{"compound": "rhombohedral Pd5Ni", "space_group": "R32", "method": "r²SCAN", "energy of formation [eV/atom]": 0.04}
{"compound": "tetragonal calcium nickel nitride", "space_group": "P42/mmc", "method": "r²SCAN", "energy of formation [eV/atom]": -0.77}